DFT results

crystal  space group  case  experiment  theory  result
Ca4FeAl5Si6O24(OH)2  Pm  -  -  r2SCAN+U  volume per atom 10.4 Å^3/atom
Ti2TlC  R-3m  -  Ti2TlC (P63/mmc): density = 8.63 g/cm³ (theoretical density from lattice parameters)  DFT-r2SCAN  volumetric mass density 8.49 g/cm³; formation energy ΔEcp relative to the most competing phases 21 meV atom⁻¹; cohesion energy 5.42 eV atom⁻¹; total density of states (TDOS) at EF 0.35 per eV per atom
Rb2BaCu2O3  Cm  temperature: 300  -  Boltzmann equation in PET-MAD, on a structure that the potential relaxed and DFT didn't  mean frequency-normalised phonon linewidth at 300 K from MLIP-based Boltzmann transport 12.30 %
Hf2IrAl3  P21/m  -  -  DFT-r2SCAN  volume per atom 17.6 Å^3/atom
Tl2In2SeS3  R-3m  temperature: 300  -  Boltzmann equation in PET-MAD, on a structure that the potential relaxed and DFT didn't  mean frequency-normalised phonon linewidth at 300 K from MLIP-based Boltzmann transport 10.51 %
Ge4Te3Se  R3m  temperature: 900, bands: hse06, carriers: electrons, doping: 19  -  strained cells' levels (r2SCAN, without spin-orbit coupling)  electron deformation potential 2.9 eV
Y2ZrS5  Pnma  -  -  r2SCAN+rVV10  volume per atom 20.2 Å^3/atom
K2MgSb  P4/nmm  face: (0 0 1)  -  DFT-r2SCAN  (001) surface energy (lowest-energy termination) 0.10 J m-2
TaMo2Si6  I4/mmm  -  -  DFT-r2SCAN  volumetric mass density 7.28 g/cm³; formation energy ΔEcp relative to the most competing phases 33 meV atom⁻¹; cohesion energy 5.68 eV atom⁻¹; total density of states (TDOS) at EF 0.18 per eV per atom
Ca2YC6  Immm  -  -  DFT-r2SCAN  volume per atom 15.0 Å^3/atom
spinel MnRh2O4  -  (111) face  -  DFT-r2SCAN  E_vac − EF 4.17 eV
WReRu  Cmcm  -  -  DFT-r2SCAN  volume per atom 14.8 Å^3/atom